formula & space group & case & method & remark & EA [eV] & expt. \\
\hline
monoclinic Al2 As1 In1 Sb2 (0 1 0) & Cm, monoclinic & 6.6 Å slab & HSE06+D3(BJ) & - & 4.52 & - \\
rhombohedral Sb2 Sn1 Te4 & R-3m, rhombohedral & 2D sheet, layer count 1 & optB88-vdW & - & 4.45 & - \\
thortveitite-type indium disilicate (1 1 0) & - & 15.6 Å slab & rVV10 & - & 5.16 & - \\
argutite (germanium dioxide) & - & (1 0 0) surface plane, 11.1 Å slab & PBE & - & 6.24 & - \\
gamma-GaSe & R3m & sheet, 3 layers & PBE+D3(BJ) & - & 4.02 & GaSe (phase not stated): electron affinity 3.35 eV \\
trigonal Ge3 Si1 (11-20) & P3m1, trigonal & film thickness: 9.9 Å, termination: H & PBEsol & - & 3.43 & - \\
monoclinic indium gallium aluminum arsenide (InGa2Al2As5) & Cm, monoclinic & (0 1 0) surface plane, 4.1 Å slab & r2SCAN & - & 3.56 & - \\
titanium dioxide(B) & - & (1 0 0) surface plane, 11.8 Å slab & PBE & - & 4.69 & TiO2 (rutile, P42/mnm): electron affinity 4 eV \\
As1 Cl1 In1 Lu1 & - & neutral As-on-In antisite (As_In) in a sheet, calculated in a cell of 36 atoms & PBE & doubtful & 3.26 & - \\
In2NAs & P3m1 & (11-20) surface, 7.7 Å film & PBE+D4 & - & 4.48 & - \\
indium phosphide & - & (110) thin film, ~12 Å thick, outermost P replaced by Sb & BLYP+D3(BJ) & - & 3.27 & - \\
InGaSb2 & Pmn21 & (100) surface, 4.4 Å film & HSE06 & - & 3.51 & - \\
RbInBr4 & P21/c & (010) surface, 3.6 Å film & PBEsol & - & 3.94 & - \\
trigonal Mg1 S2 Se1 Zn2 (11-20) & P3m1, trigonal & 5.9 Å slab & PBE0@PBE & - & 2.76 & - \\
trigonal Cd2 S2 Se1 Zn1 (11-20) & P3m1, trigonal & 8.3 Å slab & PBEsol & - & 4.29 & - \\
tetragonal strontium hafnium tin oxide (Sr2HfSnO6) & I4/m, tetragonal & (1 0 0) surface plane, 5.7 Å slab & PBEsol & - & 2.49 & - \\
tetragonal magnesium zinc oxide (MgZnO2) & P4/mmm, tetragonal & (1 1 0) surface plane, 8.5 Å slab & PBEsol & - & 3.29 & - \\
rhombohedral magnesium zinc oxide (Mg3ZnO4) & R-3m, rhombohedral & (11-20) surface plane, 7.5 Å slab & r2SCAN & - & 2.88 & - \\
ZrS2 & P21/c & (001) surface, 6.2 Å film & PBEsol & - & 5.20 & - \\
HgCd2SeTe2 & I-4m2 & (100) surface, 9.2 Å film & revPBE+D3 & - & 4.18 & - \\
monoclinic Cd4 Se1 Te3 (0 1 0) & Cm, monoclinic & 11.5 Å slab & PBEsol & - & 4.17 & - \\
CaH2O2 & P-3m1 & sheet, 2 layers & r2SCAN+D3(BJ) & - & 0.65 & - \\
orthorhombic Ge1 S1 Se1 Sn1 & Pmc2_1, orthorhombic & 2D sheet, layer count 1 & PBE & doubtful & 3.84 & - \\
tetragonal yttrium scandium indium nitride (Y2ScInN4) & I4/mmm, tetragonal & (1 0 0) surface plane, 11.9 Å slab & PBE & - & 3.12 & - \\